According to GGA-PBE, HfNbC2 in P4/mmm, tetragonal has an elastic Debye temperature of 636.9 K.
At the MACE-MPA-0 (machine-learned potential) level, Cr3Mn3Zn2C2 in P4mm, tetragonal shows a shear modulus (Hill average) of 82.53 GPa, a Young's modulus (Hill average) of 208.9 GPa, an elastic constant C11 of 260.1 GPa, an elastic constant C12 of 91.73 GPa, an elastic constant C13 of 90.97 GPa and an elastic constant C33 of 270.3 GPa.
At the GGA-PBE level, ordered Hf0.5Ti0.5N in P-6m2, hexagonal shows a volume of 11 Å³ per atom.
According to GGA-PBEsol, HfSnO4 in Pmmn, orthorhombic has a formation energy of -2.6 eV per atom.